Calculated properties

HSE06+D3(BJ) predicts that S2Si in P6_3/mmc (remark: doubtful: it includes the strain energy of another functional's geometry) has an energy relative to the P6322 structure of 196.9 meV/atom.